We ran r2SCAN on an In atom (bonded to 5 O; to 6 O without the defect; 2.04 Å from the defect) at an O vacancy (charge +2; the missing O was bonded to 2 In, 1 Ga and 1 Zn; nearest metals In at 2.0 Å, Zn at 2.3 Å, Ga at 2.3 Å, In at 2.7 Å and In at 3.4 Å) in amorphous indium gallium zinc oxide with an atomic ratio of In:Ga:Zn = 4:2:3 (remark: not checked against measurements; a learned potential made the glass; the structure isn't a minimum in HSE06; without the cell's charged background, about 0.2 eV higher per unit of positive charge; with the core hole its sign may differ) and found that its initial-state In 1s binding-energy shift (relative to its element's mean in the defect-free film) is 0.30 eV and its initial-state In 1s binding-energy shift (relative to the same atom without the defect) is 0.53 eV.